First-principles data

crystal & space group & functional & remark & mixing enthalpy with respect to F222 SrCaCo$_4$Ga$_4$ and F222 SrCaCo$_4$B$_4$ [meV/atom] \\
\hline
monoclinic SrCaCo$_4$Ga$_2$B$_2$ & C2, No. 5 & PBEsol & doubtful: the cell and its end members may not have kept one structure & 107.8 \\